Calculated properties

We ran r²SCAN+rVV10 on the beta-AlNaO2(100) surface (remark: about 0.5 eV less on a face of like energy) and found that its semilocal electron affinity is 1.81 eV and its semilocal ionisation energy is 6.42 eV.
When InNbO4 (space group C2/m) is calculated with hybrid DFT (HSE06), the formation energy is -2.31 eV/atom.
When Rh7WSe36Cl24 (space group P1) is calculated with r²SCAN+rVV10 (remark: the magnetic order is undecided), the largest atomic moment is 1.30 μB, the magnetisation is 0.02 T and the lead of parallel spins over the best other order is 0.0 meV per magnetic atom.
We ran DFT (r2SCAN) on the Mg2BaN2(10-11) surface (space group P-3m1) and found that its ionization energy is 2.54 eV.
When the Cr4K2O13(010) surface (space group Pc) is calculated with DFT (r2SCAN) (remark: on (010), next to K and O), the barrier to splitting adsorbed H2 in r2SCAN is 1.52 eV, the barrier to splitting gaseous H2 in r2SCAN is 1.465 eV and the transition-state energy for splitting H2 in r2SCAN is 1.46 eV.
When Hf4AlC3 (space group P63/mmc) is calculated with DFT (r2SCAN), the shear modulus is 144 GPa and the Young's modulus is 340 GPa.
Measurements on MgCaSiO4 (Pnma) find a density of 3.016 g/cm³ (monticellite). We ran DFT (r2SCAN) on monticellite (MgCaSiO4) and found that its density is 3.07 g/cm³, its energy above competing phases is -14 meV/atom and its cohesive energy is 6.04 eV/atom.
When LaSi3N5 (space group P2_12_12_1) is calculated with DFT (r2SCAN), the bulk modulus is 178 GPa.
We ran DFT (r2SCAN) on FeK2C4O4 (space group Fddd) and found that its net magnetic moment is 0.00 μB/atom.
When the point defect K(Cd) in CdCu2GeTeS3 (space group Cm) is calculated with a hydrogen-like model (on r²SCAN's band mass) (remark: a hydrogen-like estimate), the defect's acceptor level, above the valence-band top is 0.05 eV and the defect's deepest level, from the nearer band edge is 0.05 eV.
When MgAg2GeSe4 (space group I-4) is calculated with hybrid DFT (HSE06), the theoretical least direct gap is 1.56 eV and the theoretical band gap with spin-orbit coupling is 1.50 eV.
We ran the study of doping limits (r²SCAN, against HSE06's band edges) on Ag2GeSe2S (space group Cmc21) and found that its p-type doping limit above the valence-band top is -0.16 eV.
We ran DFT (PBEsol) on the Cu2ThGe2(103) surface (space group I4/mmm) and found that its work function is 3.85 eV.
When In4Ba (space group I4/mmm) is calculated with r²SCAN+rVV10, the elongation of the equilibrium shape is 1.09, the flatness of the equilibrium shape is 1, the mean surface energy of the equilibrium shape is 0.68 J/m², the formation energy of a 5 nm particle is -0.356 eV per atom and the sphericity of the equilibrium shape is 0.94.
When the (102) surface of Mg3CdS4 (space group I-42m) is calculated with r²SCAN+rVV10, the surface energy is 0.73 J/m2.
We ran DFT (r2SCAN) on the (001) surface of BaAg2GeTe4 (space group I-42m) and found that its surface energy is 0.24 J/m2.